When a freestanding sheet of Hf$_3$SnSe$_2$S$_6$ in C2/m (2-layer stack) is calculated with r2SCAN+rVV10, the ionization energy is 6.57 eV.

We ran MACE-MPA-0 (machine-learned potential) on V2MnCo in P4/mmm and found that its elastic constant C$_{44}$ is 71.09 GPa, its polycrystalline Poisson's ratio ν (Hill average) is 0.355, its longitudinal wave velocity of the polycrystalline aggregate is 6.152 km/s, its polycrystalline shear wave velocity is 2.919 km/s and its Debye temperature from elastic wave velocities is 427.3 K.

When a neutral Pt vacancy in C15 CaPt2 in Fd-3m (24-atom cell) is calculated with PBE, the density of electronic states g(E) within roughly 0.4 eV on either side of the Fermi level is 0.591 states/eV per atom.

When the (100) surface of W$_4$Re in C2/m (6.5 Å thick film) is calculated with PET-MAD-S 1.6 (machine-learned potential), the E$_{surf}$ is 3.94 J/m^2.